- amorphous oxide of Ga and Zn in the atomic ratio 5:1, Ga atom (bonded to 5 O; to 4 O without the defect; 3.47 Å from the defect) at an O vacancy (charge +2; the missing O was bonded to 3 Ga and 1 Zn; nearest metals Ga at 1.9 Å, Ga at 2.3 Å, Zn at 2.5 Å, Ga at 2.8 Å and Ga at 3.0 Å): HSE06 on r2SCAN geometries (remark: such values missed their lab check; a learned potential made the glass; includes a lasting rearrangement of the glass) ⁷¹Ga quadrupole coupling C_Q (eQV_zz/h) -8.9 MHz
- amorphous oxide of In and Ga in the atomic ratio 1:5, Ga atom (with a share of the trapped electrons; neighbours O at 1.87, 1.91 and 1.94 Å; nearest metal Ga at 2.47 Å; 1.45 Å from the defect) at an O vacancy (charge 0; the missing O was bonded to 3 Ga; nearest metals Ga at 1.4 Å, Ga at 1.7 Å, Ga at 2.1 Å, Ga at 3.1 Å and Ga at 3.6 Å): HSE06 on r2SCAN geometries (remark: such values missed their lab check; a learned potential made the glass) ⁷¹Ga quadrupole coupling C_Q (eQV_zz/h) -21.9 MHz, asymmetry parameter η of the electric field gradient tensor 0.81
- a-Ga2O3, Ga atom (bonded to 4 O; 2.89 Å from the defect) at interstitial H (charge -1; as H on metal; nearest metals Ga at 1.6 Å, Ga at 2.0 Å, Ga at 2.7 Å, Ga at 2.9 Å and Ga at 2.9 Å): HSE06 on r2SCAN geometries (remark: such values missed their lab check; a learned potential made the glass; usually not the lowest form at this charge) ⁷¹Ga quadrupole coupling C_Q (eQV_zz/h) -17.7 MHz